4H-SiC, Mo_Si defect, 4H, Si(k) site, q = +2 by DFT (r2SCAN) => off-center displacement of Mo 0.06 angstrom